r²SCAN+U predicts that NiCoPuO6 [P-31c] has a μ_0M_s of 0.36 T.
r2SCAN predicts that PbCr3S5 [C2/m] has a μ_0M_s of 0.013 T and a spin polarization ratio at the Fermi level of 74 %.
r2SCAN predicts that V6WCr5 [Cmmm] has a μ_0M_s of 0.22 T and a spin polarization ratio at the Fermi level of -31 %.
r2SCAN gives Ti3Cu4In2 [P-3m1] a μ_0M_s of 0.15 T and a spin polarization ratio at the Fermi level of -11 %.
r²SCAN+rVV10 gives HgPuI2 [R3m] a μ_0M_s of 0.47 T and a spin polarization ratio at the Fermi level of 100 %.
r2SCAN gives Y5Cu2Al [I4/mcm] a μ_0M_s of 0.056 T and a spin polarization ratio at the Fermi level of -2 %.
r²SCAN+rVV10 gives CsUTe2F [P21/m] a μ_0M_s of 0.13 T and a spin polarization ratio at the Fermi level of 100 %.
r²SCAN+U+rVV10 gives Rb2CrI2Cl2 [Cmce] a μ_0M_s of 0.20 T.
r²SCAN+U gives Tl2HgNpBr6 [R3] a μ_0M_s of 0.082 T.
r2SCAN gives Th6Mn23-type Zr6Fe23 a μ_0M_s of 1.45 T and a spin polarization ratio at the Fermi level of -33 %.
r²SCAN+rVV10 predicts that Zn2PaBr8 [C2/m] has a μ_0M_s of 0.029 T.
r2SCAN gives VNi6Pd [P4/mmm] a μ_0M_s of 0.15 T and a spin polarization ratio at the Fermi level of -58 %.